{"compound": "Mn2Ge", "space_group": "P63/mmc", "system": "+3% shear strain between [0001] and [11-20]", "method": "PBEsol", "lowest optical phonon frequency at Γ (imaginary shown as negative) [cm⁻¹]": -59.49}